Compound  System  Method  Remark  Result
B on Si's site with added H near the interface of pseudomorphic Si0.75Ge0.25 on Si(001)  3.4 Å from interface 1 on the Si side  HISS  one site in one model; a metastable level in HSE06; the passivant doesn't stay bonded at the defect; the same calculation in HSE06 missed its lab check  transition level above valence band of Si0.75Ge0.25 (-1/-2) 0.68 eV
SiO2 on Si0.75Ge0.25(110) pseudomorphic to Si  Si dangling bond (backed by three Si, a centre of the Pb family) with added O near the interface, distance from interface 2 into the Si0.75Ge0.25: 0.8 Å  TASK  one site in one model; a lower structure may be missing; the passivant also bonds to other atoms; the defect moves or rebonds away from this site; the same calculation in HSE06 missed its lab check  transition level above valence band of Si0.75Ge0.25 (+1/0) 0.11 eV
Au on Si's site with added H near the HfO2/SiO2/Si0.75Ge0.25(001) interface, with Si0.75Ge0.25 strained to Si  Si0.75Ge0.25 side, 3.0 Å from interface 1, i.e. the upper (001) face of Si0.75Ge0.25 meeting SiO2  HISS  one site in one model; one charge is only metastable; not checked against measurements  transition level above valence band of Si0.75Ge0.25 (+1/0) -0.20 eV; transition level above valence band of Si0.75Ge0.25 (-1/-2) 1.25 eV